Crystal	Space group	Functional	Result
Nb₂Au	Cmme	DFT-r2SCAN	magnetic moment per atom 0.00 μB per atom
Ag6Re2O8TeS	P21	DFT-r2SCAN	enthalpy of formation -0.93 eV per atom